Calculated properties

compound & symmetry & system & method & remark & DOS within ~0.4 eV of E_F [states/eV per atom] \\
\hline
In₂Pt₃ & P6₃/mmc & substitutional magnesium impurity at the indium site (site 1 of 3), site fraction 1/16 & GGA-PBEsol & - & 0.267 \\
BiAu₃Ca₂ & P6/mmm & substitutional scandium impurity at the calcium site (next to 12 Au and 2 Ca), site fraction 1/12 & GGA-PBEsol & doubtful & 0.355 \\
RhTa & P2₁/m & substitutional niobium impurity at the tantalum site, site fraction 1/16 & HSE06 & - & 0.530 \\
AlPd₃ & I4/mcm & - & MS-PBEl & - & 0.590 \\